F/NH-terminated β-Si₃N₄(0001) (6.0 F/nm², 6.0 NH/nm²), ligand transfer F* + SiCl2(CH3)2 → Cl* + SiFCl(CH3)2, which hands Cl to a top Si atom (originally bonded to 3 N and 1 F), lateral cell area of 1.50 nm² by r²SCAN+rVV10 → length of the new Cl-Si bond in the product 2.07 Å
amorphous Ga-Zn oxide (Ga:Zn = 1:5), Zn atom (bonded to 4 O; 2.69 Å from the defect) at interstitial H (charge -1; as a hydroxyl; nearest metals Zn at 2.4 Å, Zn at 2.6 Å, Zn at 2.7 Å, Zn at 2.7 Å and Zn at 2.7 Å) by DFT-r2SCAN (remark: such values missed their lab check; a learned potential made the glass; metals trap two of the electrons, and in HSE06 such forms are almost never as stable as charge +1; includes a lasting rearrangement of the glass; the sign means little, as η is near 1) → quadrupole coupling C_Q of ⁶⁷Zn 29.9 MHz, field-gradient asymmetry η 0.95
Sr₄Ti₃O₁₀:La,Sc (RP structure, 1 La_Sr and 1 Sc_Ti per 2 f.u.), most stable ordering found, fully relaxed to zero stress, space group P1, a ≤ b in the undistorted Ruddlesden-Popper cell by DFT-PBEsol (remark: the same calculation in PBEsol on the r2SCAN+rVV10 structure missed its lab check; the Ruddlesden-Popper cell can't hold tilts that may lower it) → optical permittivity along a 5.41, optical permittivity along b 5.46, optical permittivity along c 5.25
Pd2Al3 in P-3m1, free-standing 0.98 nm diameter [2-1-10] nanowire, 20 atoms per repeat, as Al12Pd8 by RPBE on rescaled r²SCAN geometries → density of states at the Fermi level 0.329 states/(eV atom)
beta-Ga2O3 in C2/m, Li on Ga's site next to interstitial H, charge +1, spin 1, on the Ga site with 4 O at a mean 1.84 Å, about Cs symmetry, nucleus: H with 1 O at 0.97 Å, part of the defect, 3.39 Å from the atom with the most spin by DFT-HSE06 → isotropic ¹H hyperfine coupling a -0.25 MHz, axial ¹H hyperfine coupling b (A∥ = a + 2b) 1.11 MHz, net spin on the atom (in its Voronoi cell) 0.000 electrons
single Si atom adsorbed on Mo(100) by transition-state theory on r²SCAN+rVV10 with PBEsol's prefactor (remark: this method missed its lab check on barriers; the slab's magnetism may be an artefact) → rate per path of hopping in the easiest direction (25 °C) 9.7e-16 s⁻¹, rate per path of hopping in the easiest direction (100 °C) 3.9e-10 s⁻¹, rate per path of hopping in the easiest direction (250 °C) 0.00098 s⁻¹, rate per path of hopping in the easiest direction (400 °C) 3.4 s⁻¹
amorphous In-Ga-Zn oxide (In:Ga:Zn = 1:3:2), nearest metal to an H on metal at interstitial H (charge -1) by HSE06 ΔSCF on r²SCAN geometries (remark: not checked against measurements; a learned potential made the glass; without the cell's charged background, about 0.2 eV higher per unit of positive charge; some sites aren't minima in HSE06; some sites include a lasting rearrangement of the glass; most sites probably have a lower form) → core-level Zn 2p binding-energy shift (relative to its element's mean in the defect-free film, mean over 14 sites where that is Zn) -0.06 eV, core-level Zn 2p binding-energy shift (relative to its element's mean in the defect-free film, lowest of 14 sites where that is Zn) -0.43 eV, core-level Zn 2p binding-energy shift (relative to its element's mean in the defect-free film, highest of 14 sites where that is Zn) 0.29 eV, core-level Zn 2p binding-energy shift (relative to its element's mean in the defect-free film, mean over the 11 sites where it's bonded to 3 O and 1 H) 0.00 eV, core-level Zn 2p binding-energy shift (relative to its element's mean in the defect-free film, mean over the 3 sites where it's bonded to 4 O and 1 H) -0.28 eV
HfCp(NMe2)3 adsorbed on Ge(100)-(2×1), with one OH and one H on each dimer, and every OH on the same side of the row, undissociated, 0.78 molecules/nm² by rev-vdW-DF2//r²SCAN+rVV10 (remark: not checked against measurements; partly dissociated, with a bond stretched by over 18%; at best metastable, as a reacted form is lower in r2SCAN+rVV10) → adsorption energy (negative if bound) -0.82 eV
thermal ALD of MoSi₂ on Si-terminated hexagonal MoSi₂(101̄1) from Mo(PF₃)₆, then SiHCl₃, then H₂, doses: 10 Pa for 2 s then 100 Pa for 10 s then 100 Pa for 10 s, with 5 s purges by a mean-field microkinetic model on RPBE//rev-vdW-DF2 (worse than guessing on published processes) (remark: this model missed its lab check; some by-products' volatility is assumed; no growth of MoSi2; that may be false, as this functional puts deposition too far uphill) → net Mo growth per cycle (100 °C) 0.00 atoms/nm², net Si growth per cycle (100 °C) 0.00 atoms/nm², net Mo growth per cycle (200 °C) 0.00 atoms/nm², net Si growth per cycle (200 °C) 0.00 atoms/nm², net Mo growth per cycle (300 °C) 0.00 atoms/nm², net Si growth per cycle (300 °C) 0.00 atoms/nm²
cubic ZnS (F-43m) containing 4.0×10²⁰ cm⁻³ substitutional Ga on Zn sites (1.56% site fraction), without spin-orbit coupling, periodic arrangement of neutral dopant atoms, undoped bulk r2SCAN cell dimensions by TASK on r²SCAN geometries (remark: not checked against measurements) → magnetic moment per dopant 1 μB, magnetic moment on Ga 0.40 μB, magnetic moment on Ga's neighbors 0.34 μB
Ge–O bond cleavage in Ge(OH)₃-OSiH₃ (a cluster model of SiGe oxide) by aqueous OH⁻, extra explicit waters: 2, etchant: 1 M, mechanism: associative by LC-ωPBE-D3(BJ)/SMD//B3LYP-D4 (remark: this method missed its lab check) → Gibbs energy barrier at 25 °C (largest rise from the reactants or any minimum reached first) 38.3 kJ/mol, log10 of the Eyring rate per bond in s⁻¹ (25 °C, 1 mol/L of etchant) 6.1
GaN (gallium mononitride), Ge on the Ga site next to Mn on the Ga site, μ_tot(q = +1) = 4 μB, μ_tot(q = 0) = 5 μB by HISS → mass-weighted displacement ΔQ between the charge states (+1/0) 1.30 amu^½ Å, largest displacement of an atom between the charge states (+1/0) 0.17 Å
amorphous In-Ga-Zn oxide (In:Ga:Zn = 1:4:1), O atom (neighbours Ga at 1.94 Å (which has 5 O), In at 2.13 Å (5 O), Ga at 2.15 Å (5 O), In at 2.18 Å (6 O); 2.41 Å from the defect) at an O vacancy holding one H (charge +1; as H on metal; the missing O was bonded to 1 In, 2 Ga and 1 Zn; nearest metals Ga at 1.8 Å, Zn at 2.1 Å, Ga at 2.3 Å, In at 2.4 Å and Ga at 3.5 Å) by LAK on r²SCAN geometries (remark: such values missed their lab check; a learned potential made the glass) → quadrupole coupling C_Q of ¹⁷O -2.40 MHz, field-gradient asymmetry η 0.62
the gas-phase dissociative ionization e⁻ + GaCl2(iPr-amd) → GaCl2 + iPr-amd⁺ (rearranged) + 2 e⁻, iPr-amd: N,N'-diisopropylacetamidinato by PBE0-D3(BJ)//ωB97X-D3(BJ) (remark: not checked against measurements) → thermochemical threshold energy at 0 K 9.75 eV
wurtzite AlN with Mg on 25% of the cation sites and Hf on 25% of the cation sites, with the dopants filling adjacent basal planes in turn, stress-free, Al24Mg12Hf12N48 cell, uniform polarization reversal through the layered hexagonal structure by DFT (LDA) (remark: not checked against measurements) → switching barrier 35.7 meV per formula unit, energy of the reversed state relative to the start, with the dopants left in place 0.0 meV per formula unit, spontaneous polarization (half the charge switched along c) 119.7 μC/cm²
InGaZnO₄ (indium gallium zinc oxide) in P2/m, #10, Li on the Zn site next to Li on the Zn site, cation-ordered cell, M = 1 μB at charge +1, M = 0 μB at charge 0 by HISS (remark: such values missed their lab check) → vertical emission energy if radiative (electron capture at charge +1) 1.59 eV, vertical photoionization energy (hole release from charge +1) 2.46 eV
C interstitial (C_i) near the interface, nitrided SiO₂ on 4H-SiC polar faces, 5.6 Å into the amorphous SiO2 from interface 1, the Si face, (0001), of 4H-SiC against nitrided SiO2, bonded to 1 O + 1 Si at charge +2, bonded to 1 O + 2 Si at charge -1, Fermi level at the VBM of 4H-SiC, against graphite by HISS (remark: one site in one model; includes a wider rearrangement of the stack; not checked against measurements) → formation energy (charge +1) 4.52 eV, formation energy (charge 0) 4.55 eV, formation energy (charge -1) 7.99 eV
reaction CCHCHCHCHC* → 2 CHCHC* on Si/Ti-terminated C54-TiSi2(131) (axes a < b < c) by optB88-vdW//rev-vdW-DF2 (remark: the same calculation in rev-vdW-DF2 missed its lab check) → activation barrier from the adsorbed reactant 1.16 eV
a shorted capacitor of polar (Pca21) Hf0.5Zr0.5O2 (001) between Ti-ended TiN(111) electrodes, 8 cation planes thick, ordered alloy, rock-salt TiN strained to fit the film, abrupt single-domain model, polarization counted from cubic fluorite, with Nb in place of the metal of the electrode's first plane at its top interface by TASK on r²SCAN+rVV10 geometries (remark: not checked against measurements; such voltages were far off in lab checks, mostly with the wrong sign) → built-in voltage (top electron barrier minus bottom, at zero displacement field) 0.80 V
HfO₂ (hafnium dioxide) in Pca2₁, #29, Ta on the Hf site next to Y on the Hf site, charge +1, spin 1/2, about C1 symmetry, nucleus: O with 3 Hf at 2.05 to 2.28 Å, 2.38 Å from the atom with the most spin by DFT-HSE06 (remark: the electron may be partly the host's own) → isotropic ¹⁷O hyperfine coupling a -35.7 MHz, axial ¹⁷O hyperfine coupling b (A∥ = a + 2b) -42.4 MHz, quadrupole coupling eQVzz/h of ¹⁷O -4.21 MHz, field-gradient asymmetry η 0.51, net spin on the atom (in its Voronoi cell) 0.257 electrons, net s spin on the atom (in its PAW sphere) 0.006 electrons
the aqueous cleavage of the Si-Si bond of SiF3-Si(SiH3)(GeH3)2 (a cluster model of SiGe) by water, 3 further explicit waters, in pure water, an alternative to the lowest path found, associative path by r²SCAN-D4/SMD//B3LYP-D4 (remark: this method missed its lab check) → Gibbs energy barrier at 25 °C (largest rise from the reactants or any minimum reached first) 68.1 kJ/mol
HfC (hafnium(IV) carbide) in Fm3̄m, #225, vacancy-mediated migration of Sn, on the Hf sublattice, in a pair with one Hf vacancy by DFT-r2SCAN (remark: not checked against measurements; a lower resting form isn't counted) → solute-vacancy binding energy (positive if they attract) 1.42 eV
amorphous In₂O₃, In atom (bonded to 6 O at 2.13 to 2.29 Å), melt-quench model no. 7, without defects by LAK on r²SCAN geometries (remark: such values missed their lab check, which had only other elements; a learned potential made the glass) → quadrupole coupling C_Q of ¹¹⁵In 165 MHz
NbN (niobium(III) nitride) in Fm3̄m, #225, uniaxial strain εzz, z ⊥ (100), εxx = εyy = εxy = 0 by DFT-r2SCAN (remark: in r2SCAN the structure is unstable, or nearly so, even before it's strained) → strain energy (at 18% tensile strain) 332.3 meV/atom